First-principles data

Ag2MgSnSTe3 in No. 9 / PBEsol / softest optical mode frequency at q = 0 (negative if unstable): 22.16 1/cm
C4F12O5Sb2 in No. 15 / HSE06+D3(BJ) / softest optical mode frequency at q = 0 (negative if unstable): 26.34 1/cm
La2Ag3Al in No. 69 / PET-OMat-S (machine-learned potential) / softest optical mode frequency at q = 0 (negative if unstable): -55.02 1/cm
Ta3WFe2 in P4/mmm / MACE-MPA-0 (machine-learned potential) / softest optical mode frequency at q = 0 (negative if unstable): 66.95 1/cm
Cd5ZnS3Te3 in No. 8 / Stillinger-Weber (force field) / softest optical mode frequency at q = 0 (negative if unstable): 55.91 1/cm
Cr2HfTaC2N2 in No. 12 / SevenNet-0 (machine-learned potential) / softest optical mode frequency at q = 0 (negative if unstable): -99.16 1/cm
HgZnSSe in R3m / LDA / softest optical mode frequency at q = 0 (negative if unstable): 32.32 1/cm
RbVN2 in No. 227 / LDA / softest optical mode frequency at q = 0 (negative if unstable): -142.1 1/cm
TiCu4Cd in No. 216 / HSE06 / softest optical mode frequency at q = 0 (negative if unstable): 90.61 1/cm
HgBe4Se2Te3 in R3m / MACE-MPA-0+D3(BJ) (machine-learned potential) / softest optical mode frequency at q = 0 (negative if unstable): 18.74 1/cm
La2Rh3Hg in No. 166 / PET-MAD-S 1.6 (machine-learned potential) / softest optical mode frequency at q = 0 (negative if unstable): 44.84 1/cm
Cd5ZnS4Te2 in No. 156 / GAM / softest optical mode frequency at q = 0 (negative if unstable): 19.63 1/cm
thortveitite-type indium pyrosilicate, under uniaxial strain of +2% in the [001] direction / PBEsol / softest optical mode frequency at q = 0 (negative if unstable): 107.0 1/cm / direction-averaged optical dielectric constant: 3.472 / static refractive index n(0) averaged over directions: 1.863
CsRb2ReO4 in No. 121 / PBEsol / softest optical mode frequency at q = 0 (negative if unstable): 52.76 1/cm
IrFe5 in No. 12 / PET-OMat-S (machine-learned potential) / softest optical mode frequency at q = 0 (negative if unstable): 115.9 1/cm
Ru2Cu7 in Immm / r2SCAN / softest optical mode frequency at q = 0 (negative if unstable): 50.72 1/cm
ordered HfPtS1.5Se2.5 in No. 156 / PET-MAD-S 1.6+D3(BJ) (machine-learned potential) / softest optical mode frequency at q = 0 (negative if unstable): 17.65 1/cm
ordered GeMgS1.5Te0.5 in No. 8 / PET-MAD-S 1.6 (machine-learned potential) / softest optical mode frequency at q = 0 (negative if unstable): 63.92 1/cm
Ba2BiBr in No. 166 / PET-OMAD-S (machine-learned potential) / softest optical mode frequency at q = 0 (negative if unstable): 61.58 1/cm
Ag5Si3 in No. 12 / PET-OMAD-S (machine-learned potential) / softest optical mode frequency at q = 0 (negative if unstable): 25.08 1/cm
Y2Pt2O5 in No. 84 / PET-OMat-S (machine-learned potential) / softest optical mode frequency at q = 0 (negative if unstable): 96.13 1/cm
Ag2Zn3Al3 in No. 155 / HSE06 / softest optical mode frequency at q = 0 (negative if unstable): 59.50 1/cm
Y3Cu4Al2 in No. 12 / PET-OMat-S (machine-learned potential) / softest optical mode frequency at q = 0 (negative if unstable): 69.39 1/cm
CrAu3 in No. 221 / PET-OMat-S (machine-learned potential) / softest optical mode frequency at q = 0 (negative if unstable): 72.34 1/cm